First-principles data

## Zn(H₂PO₂)₂ (space group #51)
r2SCAN+rVV10 shifted to the HSE06 gap results
real part of the refractive index for E ∥ a at 589 nm: 1.65
b-axis refractive index at 589 nm: 1.65
c-axis refractive index at 589 nm: 1.66

## Sr-Ca-Rh compound SrCa₃Rh (space group #6)
r2SCAN results
volume per atom: 35.1 Å^3/atom